Computed values

| formula | symmetry | case | functional | calculated smallest direct gap [eV] |
|---|---|---|---|---|
| bromoform (CHBr₃) | P6₃ | at 2 GPa | HSE06+D3 | 5.022 |